compound	space group	case	functional	remark	result
SrZnBiSb	C2/m	neutral zinc-site vacancy, 32-site supercell	SOGGA	-	theoretical gap between filled and empty levels 0.000 eV
Hf₄S₅Te₃	Pm	neutral sulfur-site vacancy (site 1 of 5), 24-site supercell	TM	-	theoretical gap between filled and empty levels 0.000 eV
chalcopyrite AgInS₂	I4̄2d	germanium substituting for indium, 1 in every 8 substituted	rev-vdW-DF2	-	theoretical gap between filled and empty levels 0.000 eV
In₇GaP₇Sb	Cm	neutral indium self-interstitial, 32-site supercell	DFT-HSE06	-	theoretical gap between filled and empty levels 0.000 eV
In3Ga2AlSb6	P2	Ge substituting for Ga, 1 in 4	DFT-HSE06	-	theoretical gap between filled and empty levels 0.000 eV
CdZn₇S₆Te₂	P3m1	iodine substituting for tellurium (site 1 of 2), 25% I-doped	DFT-HSE06	doubtful: the moment doesn't fit the electron count, so bands are partly filled on this k-mesh	theoretical gap between filled and empty levels 0.000 eV; net spin moment of the cell 0.778 μB; largest spin moment on one atom 0.215 μB
WMo2VTe8	P-6m2	neutral V-on-Te antisite (site 1 of 4), 36-atom cell	rVV10	doubtful: the moment doesn't fit the electron count, so bands are partly filled on this k-mesh	theoretical gap between filled and empty levels 0.000 eV
In2GaAlTe4	I-42m	neutral Te-on-Ga antisite, 32-atom cell	DFT-HSE06	-	theoretical gap between filled and empty levels 0.000 eV